First-principles data

CsH4I3 (C2/m) by r2SCAN+rVV10 → mean Bader effective charge Q$_{B}$ of Cs 0.83 e, mean Bader effective charge Q$_{B}$ of H -0.01 e, mean Bader effective charge Q$_{B}$ of I -0.27 e
Sc$_{3}$CrAl$_{3}$Ge$_{2}$ (P-62m, #189) by r2SCAN meta-GGA → mean Bader effective charge Q$_{B}$ of Sc 1.48 e, mean Bader effective charge Q$_{B}$ of Cr -1.36 e, mean Bader effective charge Q$_{B}$ of Al 0.57 e, mean Bader effective charge Q$_{B}$ of Ge -2.40 e
La$_{2}$Ru (C2/m, #12) by r2SCAN+rVV10 → mean Bader effective charge Q$_{B}$ of La 0.77 e, mean Bader effective charge Q$_{B}$ of Ru -1.53 e
CoGaSn (C2/m) by r2SCAN meta-GGA → mean Bader effective charge Q$_{B}$ of Co -0.45 e, mean Bader effective charge Q$_{B}$ of Ga 0.13 e, mean Bader effective charge Q$_{B}$ of Sn 0.32 e